Relaxed structures from a DFT study of Si on C's site near the interface of SiO2 on 4H-SiC(1-100)

They can include metastable forms and reference structures, such as a clean host or a free molecule. Learned potentials proposed many of the starting structures, and made any amorphous part.

A periodic cell (C79H4O69Si113, charge +1, net moment 1 μB), relaxed in r2SCAN:
265
Lattice="12.3112 0 0 0 10.0772 0 -0.1149 0.7693 25.09" pbc="T T T"
C 4.582 7.193 0.135
Si 7.593 5.104 0.155
Si 4.51 5.279 0.16
C 7.706 6.977 0.175
C 1.482 7.164 0.25
H 3.025 10.025 0.185
Si 10.774 5.042 0.317
Si 1.479 5.274 0.313
C 10.795 6.904 0.341
Si 9.344 9.612 0.848
C 6.049 4.578 1.047
Si 6.147 7.754 1.042
Si 6.048 2.718 1.144
Si 3.017 2.775 1.119
C 9.153 4.539 1.139
Si 3.05 7.75 1.134
C 6.113 9.655 1.123
Si 12.3 2.639 1.177
Si 9.164 2.701 1.219
C 0.005 4.501 1.179
C 3.03 4.668 1.183
Si 9.222 7.448 1.172
Si 12.285 7.703 1.213
C 3.048 9.613 1.204
C 0.001 9.597 1.267
Si 4.573 0.195 2.026
Si 7.56 0.277 2.04
C 1.528 2.062 2.03
C 4.532 2.093 2.011
Si 1.549 0.174 2.078
C 7.593 2.139 2.052
C 10.748 2.103 2.076
Si 10.888 0.226 2.24
C 6.144 7.117 2.843
Si 6.106 5.217 2.875
Si 9.185 5.178 2.945
C 3.054 7.128 2.92
Si 3.046 5.241 2.951
Si 12.286 5.178 2.961
C 9.217 7.069 2.975
C 12.29 7.076 2.963
Si 1.516 2.696 3.825
Si 4.565 2.706 3.806
Si 7.641 2.715 3.835
C 1.515 4.583 3.846
C 4.586 4.596 3.805
C 7.637 4.593 3.807
C 10.734 4.581 3.834
Si 1.522 7.733 3.842
Si 4.603 7.746 3.788
Si 7.665 7.734 3.794
C 1.519 9.622 3.849
C 4.603 9.634 3.803
C 7.694 9.629 3.788
Si 10.743 2.709 3.854
Si 10.758 7.715 3.857
C 10.77 9.605 3.93
Si 3.062 0.176 4.72
Si 6.134 0.184 4.699
Si 9.208 0.184 4.736
C 3.045 2.072 4.706
C 6.112 2.075 4.689
C 9.195 2.079 4.711
C 12.284 2.071 4.716
Si 0 0.174 4.776
Si 1.508 5.217 5.627
Si 4.589 5.223 5.589
Si 7.657 5.23 5.593
Si 10.739 5.221 5.616
C 1.515 7.111 5.618
C 4.6 7.12 5.572
C 7.669 7.125 5.577
C 10.75 7.109 5.623
Si 3.044 2.701 6.483
Si 6.125 2.702 6.466
Si 9.206 2.704 6.498
Si 12.278 2.703 6.498
C 3.055 4.59 6.499
C 6.121 4.59 6.466
C 9.201 4.593 6.485
C 12.271 4.59 6.506
Si -0.025 7.734 6.522
Si 3.063 7.736 6.494
Si 6.136 7.742 6.474
Si 9.206 7.742 6.496
C -0.016 9.622 6.53
C 3.056 9.625 6.491
C 6.141 9.629 6.47
C 9.21 9.631 6.501
C 4.591 2.074 7.331
C 1.499 2.075 7.366
C 7.663 2.077 7.357
C 10.748 2.085 7.398
Si 1.518 10.257 7.4
Si 4.598 10.256 7.361
Si 7.673 10.261 7.378
Si 10.751 10.263 7.407
Si 6.122 5.222 8.241
C 6.146 7.115 8.243
Si 3.055 5.218 8.291
Si 9.207 5.226 8.272
Si 12.263 5.221 8.296
C -0.036 7.113 8.299
C 3.064 7.113 8.276
C 9.21 7.12 8.27
Si 1.488 2.695 9.14
Si 4.595 2.701 9.09
Si 7.663 2.706 9.131
C 7.655 4.593 9.103
Si 4.624 7.729 9.149
C 4.602 9.613 9.126
C 7.679 9.631 9.147
Si 10.75 2.711 9.196
C 1.492 4.584 9.157
C 4.609 4.59 9.172
C 10.726 4.602 9.216
Si 1.517 7.739 9.166
Si 7.675 7.746 9.158
Si 10.73 7.745 9.193
C 1.508 9.625 9.17
C 10.754 9.634 9.181
C 3.054 2.044 9.92
C 6.111 2.067 9.966
C 9.195 2.077 10.028
Si 3.066 10.223 10.021
Si 6.13 10.261 10.004
C -0.016 2.095 10.114
Si -0.023 10.268 10.092
Si 9.214 10.271 10.054
Si 1.486 5.232 10.928
Si 7.646 5.233 10.854
C 1.521 7.123 10.94
C 4.665 7.11 10.934
C 7.68 7.131 10.941
Si 4.648 5.217 10.99
Si 10.718 5.256 11.028
C 10.711 7.148 11
Si 3.037 2.696 11.62
Si 6.067 2.674 11.722
Si 9.209 2.684 11.805
C 3.035 4.584 11.752
C 9.121 4.56 11.783
Si 3.112 7.694 11.786
Si -0.029 7.763 11.816
Si 6.173 7.799 11.838
C 3.076 9.565 11.804
C 6.138 9.672 11.77
C 9.217 9.691 11.84
Si -0.016 2.752 11.937
C 6.206 4.547 11.864
C -0.044 4.647 11.932
Si 9.174 7.814 11.883
C -0.021 9.624 11.883
C 4.516 2.085 12.597
C 7.603 2.114 12.639
C 1.611 2.047 12.654
C 10.734 2.084 12.723
Si 1.565 10.22 12.692
Si 4.593 10.272 12.664
Si 7.647 10.327 12.681
Si 10.758 10.287 12.79
O 8.695 4.943 13.155
O 3.287 6.92 13.238
O 12.244 7.106 13.318
Si 7.151 4.446 13.531
Si 2.992 5.33 13.461
O 6.379 7.489 13.466
O 8.97 7.558 13.515
Si 0.083 5.507 13.617
H 10.664 2.472 13.75
O 7.305 2.833 13.893
O 2.123 2.516 13.956
Si 3.768 2.767 14.131
H 4.628 9.816 14.069
O 1.562 5.242 14.202
O 1.703 9.715 14.223
O 7.607 9.717 14.196
O 4.008 4.395 14.332
Si 7.65 8.087 14.34
O 10.805 9.805 14.355
O 11.372 5.089 14.792
O 6.643 5.124 14.872
O 4.206 2.066 15.494
O 2.776 7.741 15.734
Si 1.739 8.994 15.664
O 7.643 7.813 15.936
Si 11.178 9.406 15.882
O 0.217 8.502 15.962
Si 11.32 4.7 16.358
Si 6.087 5.165 16.385
O 10.997 3.115 16.461
O 5.05 6.411 16.457
O 9.941 8.704 16.621
O 11.536 0.629 16.753
Si 3.963 7.528 16.829
O 2.254 10.098 16.75
Si 4.188 2.838 16.917
O 5.478 3.784 16.97
O 2.944 3.866 17.059
O 0.434 4.95 17.129
O 10.105 5.483 17.063
O 4.599 9.027 17.107
Si 8.49 8.365 17.24
O 7.391 5.295 17.284
Si 11.696 2.039 17.441
O 0.924 2.445 17.715
Si 3.559 10.155 17.722
Si 1.529 3.948 17.811
O 4.144 1.579 17.943
Si 8.785 5.561 17.992
O 7.75 9.648 17.965
O 3.208 7.104 18.21
O 8.667 7.163 18.353
O 11.018 2.095 18.906
O 8.893 4.382 19.126
O 3.147 9.6 19.194
O 1.827 4.357 19.348
Si 3.294 8.019 19.544
Si 7.99 10.204 19.497
O 9.558 9.777 19.643
O 7.892 1.794 19.789
O 4.783 7.774 20.124
Si 8.56 3.268 20.271
O 11.655 8.167 20.391
Si 11.291 2.169 20.492
O 2.054 7.617 20.48
O 6.982 9.327 20.482
Si 1.214 4.341 20.837
Si 10.641 9.39 20.767
O 0.222 3.068 20.971
O 0.365 5.721 21.034
O 11.485 0.67 21.088
O 9.928 2.849 21.059
Si 0.583 7.327 21.07
Si 6.059 8.08 21.056
O 6.883 6.686 21.25
O 7.787 4.179 21.417
O 2.429 4.146 21.927
O 9.657 9.06 22.013
Si 7.774 5.655 22.136
O 9.204 6.459 22.331
O 5.408 8.368 22.508
O 0.595 7.827 22.596
Si 9.341 7.909 23.073
O 2.842 9.049 23.154
Si 2.728 4.497 23.477
Si 8.941 1.846 23.645
Si 4.401 8.952 23.604
O 4.077 5.408 23.745
O 7.304 5.403 23.682
Si 1.321 8.765 23.661
O 0.506 10.222 23.672
O 4.892 10.522 23.718
O 7.549 1.01 23.79
O 1.44 5.403 23.903
O 7.962 8.246 23.915
H 10.689 5.348 24.008
O 10.63 8.097 24.047
O 10.136 0.811 24.439
Si 6.075 1.156 24.544
O 2.831 3.249 24.56
Si 11.922 0.988 24.708
O 5.896 2.762 24.746
O 8.988 3.062 24.702
O 12.111 2.606 24.772

A periodic cell (C79H4O69Si113, charge +1, net moment 1 μB), relaxed in r2SCAN:
265
Lattice="12.3112 0 0 0 10.0772 0 -0.1149 0.7693 25.09" pbc="T T T"
Si 7.604 5.102 0.134
C 4.612 7.204 0.136
H 3.045 10.034 0.145
Si 4.529 5.289 0.152
C 7.72 6.978 0.15
C 1.503 7.198 0.22
Si 10.784 5.064 0.294
Si 1.496 5.306 0.298
C 10.794 6.935 0.313
Si 9.204 9.589 0.91
C 6.068 4.582 1.044
Si 6.174 7.76 1.037
Si 6.074 2.719 1.128
Si 3.037 2.797 1.111
C 9.164 4.551 1.126
Si 3.066 7.767 1.115
C 6.197 9.668 1.076
C 12.236 9.651 1.122
Si 0.029 2.681 1.158
Si 9.195 2.714 1.187
C 0.018 4.544 1.171
C 3.045 4.689 1.176
Si 9.219 7.435 1.195
Si 12.284 7.752 1.156
C 3.056 9.636 1.169
Si 1.521 0.207 2.023
Si 4.592 0.218 1.998
C 1.549 2.092 2.033
C 4.555 2.107 2.002
C 7.623 2.138 2.058
C 10.774 2.135 2.064
Si 7.531 0.289 2.183
Si 10.872 0.282 2.19
C 6.155 7.13 2.841
Si 6.116 5.227 2.869
Si 9.191 5.18 2.943
Si 12.294 5.213 2.943
Si 3.054 5.261 2.941
C 12.291 7.117 2.924
C 3.061 7.15 2.905
C 9.214 7.062 2.989
Si 1.526 2.719 3.82
Si 4.577 2.721 3.8
Si 7.654 2.732 3.841
Si 10.757 2.73 3.846
C 1.52 4.608 3.835
C 4.593 4.611 3.799
C 7.642 4.603 3.807
C 10.746 4.6 3.825
Si 7.664 7.735 3.812
Si 10.762 7.733 3.837
Si 1.521 7.754 3.816
Si 4.608 7.76 3.778
C 1.504 9.644 3.802
C 4.609 9.651 3.781
C 7.662 9.632 3.87
C 10.76 9.63 3.881
Si 3.056 0.196 4.691
Si 6.113 0.198 4.735
Si 9.212 0.202 4.746
C -0.019 2.089 4.71
C 3.053 2.091 4.699
C 6.118 2.088 4.69
C 9.208 2.096 4.71
Si -0.005 0.195 4.751
Si 1.512 5.237 5.617
Si 4.593 5.238 5.584
Si 7.662 5.24 5.596
Si 10.745 5.239 5.607
C 1.515 7.132 5.598
C 4.603 7.135 5.564
C 7.669 7.132 5.588
C 10.754 7.129 5.608
Si -0.029 2.719 6.493
Si 3.048 2.716 6.478
Si 6.128 2.716 6.468
Si 9.213 2.719 6.499
C 3.057 4.606 6.491
C 6.123 4.603 6.465
C 9.208 4.607 6.482
C 12.275 4.608 6.498
Si -0.023 7.751 6.509
Si 3.062 7.751 6.481
Si 6.134 7.753 6.479
Si 9.212 7.755 6.494
C -0.019 9.639 6.509
C 3.052 9.641 6.469
C 6.129 9.641 6.491
C 9.217 9.644 6.504
C 4.591 2.088 7.33
C 1.502 2.09 7.36
C 7.668 2.091 7.354
C 10.754 2.099 7.396
Si 1.516 10.273 7.386
Si 4.587 10.27 7.365
Si 7.674 10.274 7.381
Si 10.756 10.277 7.405
Si 6.123 5.233 8.242
C 6.145 7.125 8.243
Si 3.057 5.232 8.286
Si 9.21 5.239 8.271
Si 12.266 5.235 8.29
C -0.034 7.128 8.289
C 3.064 7.127 8.265
C 9.213 7.132 8.266
Si 1.49 2.708 9.137
Si 4.595 2.714 9.09
Si 7.665 2.717 9.132
C 7.657 4.604 9.1
Si 4.622 7.74 9.147
C 4.596 9.624 9.126
C 7.682 9.642 9.147
Si 10.753 2.723 9.195
C 1.493 4.597 9.152
C 4.609 4.602 9.169
C 10.729 4.615 9.213
Si 1.517 7.752 9.159
Si 7.677 7.757 9.156
Si 10.733 7.758 9.189
C 1.507 9.639 9.159
C 10.758 9.647 9.178
C 3.055 2.056 9.919
C 6.111 2.078 9.964
C 9.198 2.088 10.026
Si 3.063 10.236 10.021
Si 6.129 10.272 10.003
C -0.013 2.107 10.111
Si -0.021 10.28 10.092
Si 9.218 10.282 10.055
Si 1.486 5.243 10.925
Si 7.647 5.242 10.853
C 1.521 7.134 10.934
C 4.664 7.12 10.929
C 7.682 7.141 10.936
Si 4.648 5.227 10.989
Si 10.72 5.266 11.027
C 10.713 7.159 10.994
Si 3.037 2.706 11.621
Si 6.067 2.682 11.723
Si 9.21 2.693 11.804
C 3.035 4.594 11.751
C 9.121 4.569 11.781
Si 3.112 7.704 11.783
Si -0.029 7.772 11.815
Si 6.173 7.807 11.832
C 3.075 9.575 11.801
C 6.138 9.681 11.767
C 9.221 9.7 11.841
Si -0.015 2.762 11.935
C 6.207 4.556 11.862
C -0.043 4.657 11.929
Si 9.177 7.824 11.879
C -0.019 9.634 11.885
C 4.515 2.094 12.599
C 7.604 2.12 12.639
C 1.611 2.055 12.653
C 10.735 2.094 12.722
Si 1.567 10.228 12.696
Si 4.592 10.281 12.663
Si 7.648 10.331 12.683
Si 10.761 10.298 12.798
O 8.696 4.948 13.153
O 3.286 6.931 13.234
O 12.239 7.112 13.315
Si 7.152 4.453 13.533
Si 2.991 5.34 13.462
O 6.38 7.489 13.457
O 8.973 7.561 13.507
Si 0.081 5.514 13.618
H 10.667 2.485 13.748
O 7.306 2.839 13.891
O 2.119 2.53 13.953
Si 3.763 2.776 14.136
H 4.629 9.82 14.066
O 1.561 5.254 14.2
O 1.717 9.718 14.225
O 7.607 9.712 14.194
O 4.004 4.404 14.334
Si 7.651 8.081 14.336
O 10.818 9.829 14.367
O 11.372 5.087 14.791
O 6.644 5.124 14.875
O 4.189 2.068 15.498
O 2.784 7.737 15.739
Si 1.75 8.994 15.667
O 7.638 7.786 15.925
Si 11.176 9.4 15.895
O 0.226 8.512 15.96
O 11.009 3.085 16.433
Si 11.321 4.674 16.354
Si 6.094 5.154 16.393
O 5.061 6.403 16.465
O 9.942 8.653 16.591
O 11.491 0.6 16.817
Si 3.971 7.519 16.835
O 2.266 10.092 16.757
Si 4.184 2.829 16.929
O 5.473 3.775 16.965
O 2.941 3.852 17.098
O 0.433 4.923 17.126
O 10.106 5.444 17.071
O 4.609 9.016 17.111
Si 8.494 8.329 17.229
O 7.4 5.258 17.293
Si 11.679 2.03 17.461
O 0.918 2.414 17.713
Si 3.57 10.142 17.732
Si 1.513 3.92 17.829
O 4.157 1.564 17.948
O 7.753 9.62 17.935
Si 8.792 5.522 18.009
O 3.223 7.091 18.216
O 8.671 7.132 18.347
O 11.004 2.165 18.921
O 8.909 4.348 19.147
O 3.16 9.582 19.202
O 1.773 4.33 19.372
Si 7.992 10.188 19.465
Si 3.3 8.001 19.555
O 9.565 9.771 19.599
O 7.869 1.77 19.748
O 4.778 7.751 20.157
Si 8.551 3.221 20.286
O 11.645 8.113 20.358
O 6.99 9.299 20.444
Si 11.266 2.14 20.518
O 2.05 7.59 20.472
Si 10.649 9.358 20.716
Si 1.18 4.322 20.87
O 0.173 3.065 21.029
Si 6.09 8.053 21.041
O 11.545 10.686 20.986
O 9.872 2.73 21.108
O 0.364 5.716 21.091
Si 0.58 7.323 21.074
O 6.92 6.661 21.218
O 7.78 4.157 21.41
O 2.422 4.128 21.935
O 9.647 9.01 21.945
Si 7.782 5.623 22.128
O 9.209 6.431 22.366
O 5.504 8.338 22.521
O 0.594 7.905 22.577
Si 9.335 7.909 23.048
O 2.939 8.969 23.093
O 7.591 1.16 23.54
Si 2.741 4.508 23.47
O 10.574 1.141 23.611
Si 1.408 8.804 23.619
Si 4.479 8.938 23.586
O 4.092 5.423 23.737
O 7.285 5.396 23.672
O 0.782 10.327 23.655
O 4.963 10.512 23.7
O 1.462 5.428 23.895
O 7.962 8.261 23.906
H 10.711 5.364 23.99
O 10.607 8.157 24.041
Si 9.075 1.502 24.159
Si 6.184 1.185 24.442
Si 11.995 1.115 24.473
O 2.865 3.268 24.559
O 5.938 2.771 24.735
O 9.081 3.046 24.685
O -0.046 2.71 24.763

A periodic cell (C79H4O69Si113, charge +2), relaxed in r2SCAN:
265
Lattice="12.3112 0 0 0 10.0772 0 -0.1149 0.7693 25.09" pbc="T T T"
Si 7.593 5.075 0.133
Si 4.511 5.253 0.172
C 7.696 6.951 0.152
C 4.595 7.171 0.164
H 3.029 10.015 0.19
Si 10.764 5.033 0.31
Si 1.479 5.264 0.312
C 10.787 6.898 0.324
C 1.483 7.163 0.258
Si 9.19 9.583 0.319
C 6.059 4.542 1.045
Si 6.07 2.682 1.147
Si 3.018 2.759 1.11
C 9.143 4.538 1.137
Si 9.208 7.471 1.129
Si 3.047 7.731 1.145
Si 6.151 7.699 1.082
Si 12.303 2.635 1.161
Si 9.172 2.71 1.213
C -0.005 4.496 1.179
C 3.028 4.651 1.19
Si 12.266 7.689 1.203
C 3.034 9.602 1.208
C 6.192 9.598 1.244
C 12.173 9.585 1.248
C 1.519 2.051 2.028
C 4.542 2.069 2.005
Si 1.499 0.17 2.087
Si 4.563 0.18 2.081
C 7.623 2.109 2.076
C 10.732 2.102 2.077
Si 7.598 0.277 2.211
Si 10.777 0.273 2.219
Si 6.101 5.19 2.888
Si 9.172 5.188 2.932
C 3.045 7.118 2.929
C 6.138 7.086 2.869
C 9.197 7.098 2.939
Si 3.037 5.228 2.957
Si 12.276 5.173 2.961
C 12.272 7.072 2.955
Si 1.505 2.692 3.827
Si 4.559 2.696 3.812
C 1.502 4.576 3.845
C 4.577 4.58 3.809
C 7.637 4.589 3.812
C 10.716 4.586 3.826
Si 1.505 7.72 3.845
Si 4.588 7.725 3.808
Si 7.653 7.711 3.819
Si 10.738 7.708 3.845
C 1.486 9.613 3.841
C 4.583 9.618 3.832
Si 7.647 2.717 3.866
Si 10.726 2.715 3.869
C 7.684 9.609 3.87
C 10.702 9.607 3.879
Si 3.035 0.168 4.733
Si 6.102 0.181 4.744
C 3.033 2.062 4.703
C 6.105 2.069 4.694
C 9.19 2.075 4.731
C 12.268 2.07 4.712
Si 9.193 0.185 4.792
Si 12.281 0.179 4.758
Si 1.495 5.211 5.632
Si 4.577 5.212 5.599
Si 7.648 5.221 5.609
Si 10.725 5.22 5.619
C 1.499 7.105 5.616
C 4.587 7.108 5.582
C 7.66 7.113 5.59
C 10.73 7.111 5.611
Si 3.03 2.695 6.488
Si 6.112 2.697 6.482
Si 9.197 2.704 6.522
Si 12.263 2.701 6.505
C 3.041 4.583 6.498
C 6.11 4.583 6.471
C 9.192 4.59 6.491
C 12.256 4.587 6.503
Si 3.046 7.727 6.503
Si 6.122 7.732 6.49
Si 9.195 7.735 6.511
Si 12.268 7.729 6.519
C 3.033 9.617 6.494
C 6.123 9.62 6.492
C 9.2 9.624 6.528
C 12.264 9.619 6.509
C 4.576 2.068 7.333
C 1.484 2.07 7.363
C 7.651 2.073 7.364
C 10.738 2.081 7.405
Si 1.495 10.254 7.397
Si 4.574 10.251 7.376
Si 7.657 10.258 7.4
Si 10.739 10.261 7.424
C 6.133 7.108 8.25
Si 3.042 5.214 8.297
Si 6.109 5.217 8.252
Si 9.196 5.223 8.284
Si 12.249 5.219 8.3
C 3.05 7.107 8.277
C 9.198 7.115 8.276
C 12.259 7.111 8.294
Si 1.474 2.692 9.145
Si 4.58 2.698 9.097
Si 7.65 2.703 9.143
C 7.643 4.589 9.105
C 4.584 9.608 9.131
Si 10.74 2.71 9.208
C 1.478 4.581 9.155
C 4.595 4.586 9.172
C 10.716 4.6 9.219
Si 1.502 7.735 9.168
Si 4.61 7.724 9.158
Si 7.662 7.742 9.169
Si 10.718 7.742 9.201
C 1.488 9.622 9.163
C 7.664 9.626 9.156
C 10.744 9.631 9.186
C 3.039 2.041 9.921
C 6.096 2.064 9.967
C 9.184 2.075 10.031
Si 3.047 10.221 10.026
Si 6.114 10.258 10.013
C -0.027 2.093 10.118
Si -0.035 10.266 10.098
Si 9.201 10.269 10.06
Si 1.473 5.23 10.931
Si 7.635 5.23 10.859
C 1.507 7.121 10.937
C 4.653 7.109 10.937
C 7.667 7.127 10.945
Si 4.636 5.216 10.996
Si 10.709 5.255 11.035
C 10.7 7.146 11.002
Si 3.025 2.696 11.625
Si 6.054 2.672 11.726
Si 9.199 2.682 11.811
C 3.023 4.584 11.75
C 9.111 4.558 11.783
Si 3.098 7.694 11.787
Si -0.04 7.762 11.819
Si 6.161 7.798 11.847
C 3.059 9.564 11.804
C 6.123 9.671 11.773
C 9.203 9.689 11.836
Si -0.026 2.751 11.946
C 6.194 4.545 11.861
C -0.054 4.646 11.932
Si 9.162 7.812 11.887
C -0.031 9.623 11.88
C 4.503 2.083 12.596
C 7.592 2.115 12.638
C 1.601 2.047 12.659
C 10.723 2.078 12.728
Si 1.551 10.221 12.698
Si 4.577 10.272 12.668
Si 7.635 10.329 12.681
Si 10.744 10.28 12.783
O 8.684 4.943 13.151
O 3.274 6.921 13.237
O 12.238 7.104 13.318
Si 7.141 4.447 13.529
Si 2.983 5.33 13.463
O 6.37 7.499 13.473
O 8.958 7.557 13.515
Si 0.076 5.505 13.619
H 10.651 2.463 13.756
O 7.291 2.833 13.89
O 2.115 2.516 13.958
Si 3.76 2.769 14.134
H 4.609 9.814 14.072
O 1.555 5.239 14.202
O 1.686 9.722 14.227
O 7.599 9.726 14.194
O 4.004 4.397 14.323
Si 7.646 8.097 14.345
O 10.782 9.758 14.328
O 11.365 5.079 14.786
O 6.625 5.137 14.855
O 4.209 2.079 15.496
O 2.772 7.755 15.725
Si 1.728 9.001 15.671
O 7.659 7.844 15.941
Si 11.186 9.421 15.861
O 0.209 8.495 15.965
Si 11.323 4.742 16.367
Si 6.083 5.186 16.373
O 5.043 6.428 16.44
O 10.977 3.169 16.529
O 11.608 0.696 16.61
O 9.949 8.783 16.653
Si 3.962 7.549 16.817
O 2.245 10.105 16.756
Si 4.199 2.864 16.915
O 5.5 3.797 16.967
O 2.975 3.919 17.041
O 10.117 5.563 17.043
O 0.45 5.003 17.112
O 4.597 9.049 17.094
O 7.396 5.355 17.245
Si 8.496 8.408 17.245
Si 11.745 2.051 17.404
O 0.962 2.499 17.667
Si 3.559 10.177 17.715
Si 1.554 4.003 17.781
O 4.135 1.604 17.941
Si 8.786 5.612 17.958
O 7.746 9.681 17.975
O 3.212 7.124 18.201
O 8.667 7.204 18.355
O 11.119 1.951 18.884
O 8.881 4.411 19.062
O 3.163 9.62 19.193
O 1.852 4.408 19.323
Si 3.315 8.038 19.531
Si 8.009 10.226 19.501
O 9.572 9.778 19.649
O 7.937 1.814 19.783
O 4.812 7.791 20.097
Si 8.6 3.3 20.213
O 11.69 8.203 20.423
Si 11.345 2.174 20.458
O 2.091 7.632 20.49
O 6.998 9.354 20.503
Si 1.245 4.359 20.811
Si 10.648 9.41 20.782
O 10.027 2.984 20.922
O 0.297 3.053 20.931
O 0.395 5.736 21.045
Si 6.084 8.083 21.031
Si 0.619 7.344 21.075
O 11.445 0.705 21.162
O 6.923 6.698 21.226
O 7.805 4.189 21.367
O 2.457 4.161 21.915
O 9.645 9.028 22.002
Si 7.785 5.642 22.103
O 9.228 6.414 22.33
O 5.419 8.298 22.498
O 0.656 7.843 22.608
Si 9.348 7.868 23.043
O 2.911 9.088 23.206
Si 8.923 2.121 23.375
Si 2.737 4.493 23.464
Si 4.468 8.906 23.618
O 7.312 5.377 23.66
Si 1.377 8.781 23.669
O 0.602 10.246 23.707
O 4.085 5.404 23.754
O 5.101 10.436 23.757
O 1.446 5.39 23.908
O 7.953 8.199 23.89
H 10.681 5.338 24.004
O 10.629 8.075 24.034
O 7.838 0.836 24.336
O 10.259 0.825 24.302
O 2.852 3.242 24.553
Si 11.92 0.996 24.66
Si 6.177 1.067 24.695
O 9.061 3.051 24.724
O 12.145 2.611 24.771
O 6.01 2.678 24.761
